DFT results

| formula | space group | case | method | remark | energy of substitution [eV] |
|---|---|---|---|---|---|
| monoclinic zinc monosulfide (ZnS) | Cm, #8 | C on the S site (CS) (site 4 of 5), 1 in 20 | r²SCAN | - | 6.29 |
| Ti2Pt2SSe7 | P3m1 | Sb substituting for Se (site 6 of 7), 1 in 21 | MS-B86bl | doubtful: it includes the strain energy of another functional's geometry | 1.71 |
| ramsdellite titanium(IV) oxide | - | P on the O site (PO) (site 1 of 2), 1 in 16 | HSE06 | doubtful: it includes the strain energy of another functional's geometry | 6.84 |
| trigonal Y3Pd2Cu | P-3m1, #164 | Ag on the Pd site (AgPd) (site 3 of 3), 1 in 12 | SG4 | doubtful: it includes the strain energy of another functional's geometry | 1.07 |
| tetragonal iron trigallide (FeGa3) | P42/mnm, #136 | Co on the Fe site (CoFe), 1 in 8 | optB88-vdW | doubtful: it includes the strain energy of another functional's geometry | 0.03 |
| D019 WCo3 | P63/mmc, #194 | As on the W site (AsW), 1 in 6 | BEEF-vdW | doubtful: it includes the strain energy of another functional's geometry | 0.76 |
| hexagonal perovskite Ba5Nb4O15 | - | Sn on the Nb site (SnNb) (6-fold site), 1 in 4 | optB88-vdW | - | 6.64 |
| NbTe4 | C2/c | Lu substituting for Nb, 1 in 6 | HSE06 | doubtful: it includes the strain energy of another functional's geometry | -1.65 |
| tetragonal ZrRh5Si | P4/mmm, #123 | Pd on the Rh site (PdRh) (11-fold site), 1 in 20 | PET-OMat-S (machine-learned potential) | - | -0.12 |
| karrooite (magnesium dititanate) | - | Ir on the Mg site (IrMg), 1 in 6 | r²SCAN | doubtful | 8.03 |
| trigonal GaAl2PSb2 | P3m1, #156 | Zn on the Al site (ZnAl) (next to 4 Sb), 1 in 18 | r²SCAN | - | 0.59 |
| tetragonal Ag9Al2Sn | P4/mmm, #123 | Fe on the Al site (FeAl), 1 in 4 | MACE-MPA-0 (machine-learned potential) | - | 1.61 |